{"formula": "gaseous Al((CH3)3CNH)F2", "xc": "ωB97X-D3(BJ)", "μ [D]": 2.92}